First-principles data

## unsupported 5-cation-layer HfO2 (101) slab cleaved from the monoclinic P21/c phase, before adsorption
one-shot HSE06 on r2SCAN+rVV10 orbitals and geometries results
remark: not checked against measurements; the k-mesh can miss a band edge
E_vac − E_VBM at the surface with the higher E_vac: 8.08 eV
ionization potential (IP) at the face with the lower vacuum level: 7.36 eV
electron affinity (E_vac − EC), higher-E_vac face: 2.32 eV
EA (lower-vacuum-level face): 1.60 eV
theoretical band-gap energy (counting any surface states): 5.76 eV

## a free-standing (010) film of 6 cation layers cut from polar orthorhombic (Pca21) Hf0.5Zr0.5O2, polar axis c, Hf and Zr in alternate planes, with 2 × (O replaced by NH) on each face per 27 Å² cell
HSE06 on r2SCAN+rVV10 geometries results
remark: this method missed its lab check; sensitive to the arrangement of H; the k-mesh can miss a band edge
average bulk-referenced IP of the two surfaces: 6.89 eV

## unsupported 8-cation-layer ZrO2 (110) slab cleaved from the monoclinic P21/c phase, 3 O replaced by NH on each surface per 39 Å² cell
r2SCAN+rVV10 results
remark: the same calculation in HSE06 missed its lab check; sensitive to the arrangement of H; the k-mesh can miss a band edge
average bulk-referenced IP of the two surfaces: 5.42 eV

## a free-standing (0001) film of 6 cation layers cut from wurtzite (P63mc) AlN, 2×2 cell, with 3 × (F⁻ added on the positive face and H⁺ added on the negative face) per 33 Å² cell
HSE06 on r2SCAN+rVV10 geometries results
remark: this method missed its lab check; sensitive to the arrangement of H; the k-mesh can miss a band edge
ionization energy (IE) from the bulk VBM at the face with positive polarization charge: 10.26 eV
ionization energy (IE) from the bulk VBM at the face with negative polarization charge: 4.73 eV

## suspended 6-cation-layer-thick TiO2 membrane cut parallel to the (112) plane of anatase (I41/amd), 29 Å² surface cell, each side modified by 1 × (−3 O, +2 N)
one-shot HSE06 on r2SCAN+rVV10 orbitals and geometries results
remark: this method missed its lab check; the k-mesh can miss a band edge
average bulk-referenced IP of the two surfaces: 7.79 eV